{"formula": "ScHf3Nb2", "sg": "P-62m", "xc": "r2SCAN", "volumetric mass density [g/cm3]": 10.04, "average distance from each atom to its closest neighbor [Å]": 3.048, "cell length a [Å]": 5.452, "unit cell dimension c [Å]": 4.925, "average Nb-site bond length (12 nearest neighbors) [Å]": 3.091}
{"formula": "rhombohedral La₅C", "sg": "R-3m", "xc": "PBEsol", "volumetric mass density [g/cm3]": 6.434, "average distance from each atom to its closest neighbor [Å]": 3.051, "cell length a [Å]": 3.645, "unit cell dimension c [Å]": 47.55, "average distance from the La site to its first coordination shell [Å]": 3.538}
{"formula": "rhombohedral In₂Ga₃As₃P₂", "sg": "R3m", "xc": "r2SCAN", "volumetric mass density [g/cm3]": 5.028, "average distance from each atom to its closest neighbor [Å]": 2.452, "cell length a [Å]": 4.071, "unit cell dimension c [Å]": 50.08, "average P-site bond length (4 nearest neighbors) [Å]": 2.481}
{"formula": "hexagonal La₂Ag₆AlGa₃", "sg": "P-6m2", "xc": "PBEsol", "volumetric mass density [g/cm3]": 8.143, "average distance from each atom to its closest neighbor [Å]": 2.773, "cell length a [Å]": 5.684, "unit cell dimension c [Å]": 8.464, "average La-site bond length (18 nearest neighbors) [Å]": 3.456}